Computed values

When BeCu2SnS4 in I-42m is calculated with B3LYP, the calculated energy band gap is 1.47 eV. We ran TM on wolframite-type ScTaO4 in P2/c (+2.4% uniaxial strain along [010]) (remark: doubtful) and found that its harmonic mean of the directional hole effective masses is 1.767 m_0.